Calculated properties

| formula | symmetry | theory | shear modulus (Hill average) [GPa] | Young's modulus (Hill average) [GPa] | elastic constant C11 [GPa] | elastic constant C12 [GPa] | elastic constant C13 [GPa] | elastic constant C33 [GPa] |
|---|---|---|---|---|---|---|---|---|
| Cu3Ga5Ru | I-4m2 | PET-OMat-S (machine-learned potential) | 21.49 | 59.85 | 108.5 | 89.65 | 80.62 | 117.5 |